DFT results

Formula  Space group  System  Method  Result
MnRhSb  F-43m  (111) surface, ending in Sb over Rh and, on the other side, ending in Mn over Rh  r2SCAN  mean E_surf 1.09 J/m^2; average tensile surface stress (τ11 + τ22)/2 -0.7 N/m
Ta2N  P-31m  (0001) surface, ending in N over 3 Ta and, on the other side, ending in 3 Ta over 2 N  r2SCAN  mean E_surf 3.11 J/m^2; average tensile surface stress (τ11 + τ22)/2 1.6 N/m
CaZn2Al2(101) slab  No. 139  outermost layer Al, subsurface Zn and, on the other side, outermost layer Ca, subsurface Al  r2SCAN  mean E_surf 1.25 J/m^2; average tensile surface stress (τ11 + τ22)/2 0.4 N/m
Nb4AlC3(10-11) slab  No. 194  outermost layer Al (out of NbAl), subsurface Nb (out of NbAl), Nb, C (out of NbC) and Nb and, on the other side, outermost layer Nb (out of NbC), subsurface Al (out of NbAl), C, Nb (out of NbAl) and Nb  r2SCAN  mean E_surf 2.65 J/m^2; average tensile surface stress (τ11 + τ22)/2 1.6 N/m
Zr5Sn3Se(0001) slab  No. 193  outermost layer ZrSe (out of Zr2Se), subsurface Zr3Sn3 and, on the other side, outermost layer Zr (out of Zr2Se), subsurface Zr3Sn3  r2SCAN  mean E_surf 1.44 J/m^2; average tensile surface stress (τ11 + τ22)/2 1.0 N/m
Ca5Ge3(112) slab  No. 140  outermost layer 2 Ca, subsurface Ca and, on the other side, outermost layer Ca, subsurface 2 Ca  r2SCAN  mean E_surf 0.79 J/m^2; average tensile surface stress (τ11 + τ22)/2 0.9 N/m
Zn2Ge2AsP3(001) slab  No. 5  outermost layer Zn, subsurface P and, on the other side, outermost layer As, subsurface Zn  r2SCAN  mean E_surf 1.02 J/m^2; average tensile surface stress (τ11 + τ22)/2 1.6 N/m
Ba8ZrTi7O24(110) slab  No. 107  outermost layer a half-occupied layer of O, subsurface Ba4Ti4O4 and, on the other side, outermost layer a half-occupied layer of O, subsurface Ba4ZrTi3O4  r2SCAN  mean E_surf 1.28 J/m^2; height of occupied surface states above the valence-band maximum (VBM) 0.21 eV; average tensile surface stress (τ11 + τ22)/2 -0.2 N/m
Ca3NiMnO6(10-11) slab  No. 167  outermost layer Ca, subsurface O and, on the other side, outermost layer O, subsurface CaNi  r2SCAN+U  mean E_surf 1.36 J/m^2; height of occupied surface states above the valence-band maximum (VBM) 0.47 eV; energy separation of unfilled surface states below the conduction-band bottom 0.61 eV; average tensile surface stress (τ11 + τ22)/2 0.6 N/m
Mg2ZnAs2(10-10) slab  No. 156  outermost layer a half-occupied layer of Mg, subsurface ZnAs and, on the other side, outermost layer a half-occupied layer of Mg, subsurface MgAs  r2SCAN  mean E_surf 0.78 J/m^2; average tensile surface stress (τ11 + τ22)/2 -0.9 N/m
Ti4InGaN2(0001) slab  No. 187  outermost layer Ti, subsurface N, Ti and Ga and, on the other side, outermost layer In, subsurface Ti  r2SCAN  mean E_surf 1.93 J/m^2; average tensile surface stress (τ11 + τ22)/2 2.4 N/m
Fe6Ge5(001) slab  No. 12  outermost layer a half-occupied layer of Fe, subsurface 2 Ge  r2SCAN  mean E_surf 1.32 J/m^2; average tensile surface stress (τ11 + τ22)/2 0.9 N/m
VPd6In(101) slab  No. 123  outermost layer Pd, subsurface PdIn and, on the other side, outermost layer Pd, subsurface VPd  r2SCAN  mean E_surf 1.81 J/m^2; average tensile surface stress (τ11 + τ22)/2 1.4 N/m
ZnBeSe2(30-1) slab  No. 8  outermost layer Zn2Be2Se3, subsurface Se and, on the other side, outermost layer Se, subsurface Zn2Be2Se3  r2SCAN  mean E_surf 0.49 J/m^2; energy separation of unfilled surface states below the conduction-band bottom 0.29 eV; average tensile surface stress (τ11 + τ22)/2 0.4 N/m
magnesium chromite(001) slab  No. 63  outermost layer MgO, subsurface O and, on the other side, outermost layer O, subsurface Cr  r2SCAN+U  mean E_surf 1.62 J/m^2; height of occupied surface states above the valence-band maximum (VBM) 0.59 eV; energy separation of unfilled surface states below the conduction-band bottom 0.24 eV; average tensile surface stress (τ11 + τ22)/2 -1.9 N/m
Dy3Fe2Si3  Cmcm  (021) surface, ending in Si over Dy, Fe and Dy and, on the other side, ending in Dy over Si, Si and DyFe  r2SCAN  mean E_surf 1.45 J/m^2; average tensile surface stress (τ11 + τ22)/2 0.3 N/m
Zn2Sn2AsP3  C2  (100) surface, ending in half a plane of AsP over ZnSn  r2SCAN  mean E_surf 0.80 J/m^2; energy separation of unfilled surface states below the conduction-band bottom 0.29 eV; average tensile surface stress (τ11 + τ22)/2 1.1 N/m
Sb8Te3(01-12) slab  No. 166  outermost layer Sb, subsurface Te and Sb and, on the other side, outermost layer Te, subsurface Sb  r2SCAN+rVV10  mean E_surf 0.51 J/m^2; average tensile surface stress (τ11 + τ22)/2 0.8 N/m
LaMnIrGe2(101) slab  No. 119  outermost layer Mn, subsurface Ge and, on the other side, outermost layer La, subsurface Ir  r2SCAN  mean E_surf 1.35 J/m^2; average tensile surface stress (τ11 + τ22)/2 0.9 N/m
AgInGa4Te8(001) slab  No. 5  outermost layer a half-occupied layer of Te, subsurface Te and AgGa and, on the other side, outermost layer a half-occupied layer of Te, subsurface Ga, Te and Te  r2SCAN+rVV10  mean E_surf 0.56 J/m^2; height of occupied surface states above the valence-band maximum (VBM) 0.33 eV; average tensile surface stress (τ11 + τ22)/2 0.5 N/m
BaCu2SnSe4  Ama2  (010) surface, ending in Se over 2 Ba and, on the other side, ending in Se over Sn  r2SCAN+rVV10  mean E_surf 0.59 J/m^2; height of occupied surface states above the valence-band maximum (VBM) 0.24 eV; average tensile surface stress (τ11 + τ22)/2 0.3 N/m
α″-Fe8N(101) slab  -  outermost layer N, subsurface 3 Fe and, on the other side, outermost layer 3 Fe, subsurface Fe  r2SCAN  mean E_surf 2.41 J/m^2; average tensile surface stress (τ11 + τ22)/2 2.0 N/m
Nb3Cr3C  Fd-3m  (110) surface, ending in half a plane of Cr over 2 Nb and, on the other side, ending in half a plane of Cr over Nb2Cr3C  r2SCAN  mean E_surf 3.12 J/m^2; average tensile surface stress (τ11 + τ22)/2 2.3 N/m
BaCaSb4  Pm  (10-2) surface, ending in Sb over CaSb and, on the other side, ending in Sb over Sb and Ba  r2SCAN+rVV10  mean E_surf 0.49 J/m^2; average tensile surface stress (τ11 + τ22)/2 0.8 N/m
Mo5B2P  I4/mcm  (101) surface, ending in half a plane of Mo over P and, on the other side, ending in half a plane of Mo over B  r2SCAN  mean E_surf 2.91 J/m^2; average tensile surface stress (τ11 + τ22)/2 2.5 N/m
Ca6Ga2O(001) slab  No. 14  outermost layer Ca, subsurface 2 Ga and, on the other side, outermost layer 2 Ca, subsurface O  r2SCAN  mean E_surf 0.71 J/m^2; average tensile surface stress (τ11 + τ22)/2 0.1 N/m
YbFe2Ge2(001) slab  No. 139  outermost layer Yb, subsurface Ge and, on the other side, outermost layer Ge, subsurface 2 Fe  r2SCAN  mean E_surf 1.49 J/m^2; average tensile surface stress (τ11 + τ22)/2 0.8 N/m
TiFeRhAl(100) slab  No. 216  outermost layer FeRh, subsurface TiAl and, on the other side, outermost layer TiAl, subsurface FeRh  r2SCAN  mean E_surf 3.20 J/m^2; average tensile surface stress (τ11 + τ22)/2 3.1 N/m
ZrRuRhAl(111) slab  No. 216  outermost layer Rh, subsurface Al and, on the other side, outermost layer Zr, subsurface Ru  r2SCAN  mean E_surf 2.71 J/m^2; average tensile surface stress (τ11 + τ22)/2 3.4 N/m
Ba7Ge6(010) slab  No. 62  outermost layer BaGe2, subsurface Ba and, on the other side, outermost layer Ba, subsurface Ba and Ge  r2SCAN  mean E_surf 0.63 J/m^2; average tensile surface stress (τ11 + τ22)/2 0.5 N/m
Cu2ZnGeTe2S2  Fmm2  (001) surface, ending in half a plane of Te over 2 Cu and, on the other side, ending in half a plane of Te over Ge  r2SCAN  mean E_surf 0.48 J/m^2; average tensile surface stress (τ11 + τ22)/2 0.8 N/m
HfZr2NiIr2Ga3  Amm2  (011) surface, ending in Ga over ZrNiGa, Ga, Ir and Hf and, on the other side, ending in Ir over Zr  r2SCAN  mean E_surf 2.18 J/m^2; average tensile surface stress (τ11 + τ22)/2 0.2 N/m